Computed values

When PbGe [F-43m] is calculated with r2SCAN, the near-Fermi-level density of states (DOS, window half-width ≈ 0.2 eV) is 0.133 states/eV per atom.
When CdPbSSe [R3m] is calculated with r2SCAN+rVV10, the calculated band-gap energy is 1.0 eV.